DFT results

Fe3Ni2Pd3 (space group Cmmm); PBEsol; E_mix (ref. Fe3Pd5 and Fe3Ni5, both Cmmm): 28.40 meV atom⁻¹